Simulation summary

[r2SCAN] Sr4IrO6 [R-3c, #167], (11-20) surface plane: surface energy γ = 0.90 J m-2
[r2SCAN] GaVO4 [I-4], (112) surface: surface energy γ = 0.71 J m-2
[r2SCAN] Li3AuNb8O22 [P1, #1], (011) surface plane: surface energy γ = 0.72 J m-2
[r2SCAN+rVV10] In2S5 [C2/m, #12], (510) surface plane (remark: perhaps lowered by a distortion): surface energy γ = 0.26 J m-2
[r2SCAN] BiTa3Nb8O28F4 [Cmmm, #65], (010) surface plane: surface energy γ = 0.65 J m-2
[r2SCAN] palladium monotelluride (PdTe) [P4_2/m, #84], (101) surface plane: surface energy γ = 0.51 J m-2
[r2SCAN] Ca8NiPt7F48 [R-3], (10-11) surface, no spin (remark: perhaps lowered by a distortion): surface energy γ = 0.71 J m-2
[r2SCAN] zinc monoarsenide (ZnAs) [Pbca, #61], (101) surface plane: surface energy γ = 0.58 J m-2
[r2SCAN] CaBiTaO5 [P1, #1], (-211) surface plane: surface energy γ = 0.77 J m-2
[r2SCAN] Y4HfN5 [I4, #79], (001) surface plane: surface energy γ = 1.18 J m-2
[r2SCAN+rVV10] SiC6As2H18Cl4 [P2_1/c, #14], (010) surface plane: surface energy γ = 0.13 J m-2
[r2SCAN] K2HgO2 [I4/mmm, #139], (001) surface plane: surface energy γ = 0.28 J m-2